First-principles data

## RuSbAs [#31]
HSE06 results
ε<sub>inf</sub>: 17.8
real part of the refractive index: 4.22
Δn: 0.522
sub-bandgap reflectance: 0.381
α<sub>e</sub>: 11.6 Å³ per formula unit

## GeTe (germanium telluride) [#62]
r2SCAN and r2SCAN+rVV10 results
ε<sub>inf</sub>: 17.9
ionic contribution to the dielectric constant: 5.99
real part of the refractive index: 4.23
Δn: 1.068
sub-bandgap reflectance: 0.381
α<sub>e</sub>: 11.5 Å³ per formula unit
measured: GeTe (R3m): electronic permittivity 35 (2e+20 carriers per cm³, p-type); GeTe (distorted rock-salt, R3m): refractive index 6 (electronic part, low-frequency (long-wavelength) limit)

## BaTi<sub>4</sub>(PO<sub>4</sub>)<sub>6</sub> [#148]
r²SCAN results
ε<sub>inf</sub>: 3.59
ionic contribution to the dielectric constant: 11.5
real part of the refractive index: 1.90
Δn: 0.027
sub-bandgap reflectance: 0.096
α<sub>e</sub>: 51.2 Å³ per formula unit

## Ga<sub>4</sub>V<sub>2</sub>O<sub>9</sub> [#165]
r2SCAN+U and HSE06 results
ε<sub>inf</sub>: 4.30
ionic contribution to the dielectric constant: 18.4
real part of the refractive index: 2.07
Δn: 0.071
sub-bandgap reflectance: 0.122
α<sub>e</sub>: 18.5 Å³ per formula unit